Simulation summary

* tetragonal Mg<sub>30</sub>CoFeO<sub>32</sub> (space group #123): r2SCAN+U D<sub>calc</sub> 3.77 g/cm3
* monoclinic Ag<sub>2</sub>Pb<sub>3</sub>Br<sub>8</sub> (space group #12): r2SCAN+rVV10 D<sub>calc</sub> 5.75 g/cm3
* tetragonal MnTaNbO<sub>6</sub> (space group #102): r2SCAN+U D<sub>calc</sub> 6.63 g/cm3
* tetragonal Ca<sub>2</sub>MgWO<sub>6</sub> (space group #87): r²SCAN D<sub>calc</sub> 5.51 g/cm3
* orthorhombic RbAgUSe<sub>3</sub> (space group #63): r2SCAN+rVV10 D<sub>calc</sub> 6.51 g/cm3
* Al2Te2O7 (space group C2/c): r²SCAN D<sub>calc</sub> 4.47 g/cm3
* monoclinic AgTeO<sub>2</sub>F (space group #11): r2SCAN+rVV10 D<sub>calc</sub> 6.09 g/cm3
* tetragonal Sr<sub>2</sub>Au<sub>4</sub>GaSn<sub>3</sub> (space group #115): r²SCAN D<sub>calc</sub> 9.54 g/cm3
* trigonal Ag<sub>2</sub>In<sub>3</sub> (space group #164): r²SCAN (remark: elastically unstable) D<sub>calc</sub> 8.13 g/cm3
* monoclinic Ag<sub>2</sub>Ni(BO<sub>3</sub>)<sub>2</sub> (space group #12): r2SCAN+U D<sub>calc</sub> 5.55 g/cm3
* monoclinic Zn<sub>2</sub>InO<sub>2</sub>(PO<sub>4</sub>) (space group #15): r²SCAN D<sub>calc</sub> 5.32 g/cm3
* rhombohedral Sc<sub>3</sub>Ir<sub>4</sub>Sn (space group #166): r²SCAN (remark: elastically unstable) D<sub>calc</sub> 12.7 g/cm3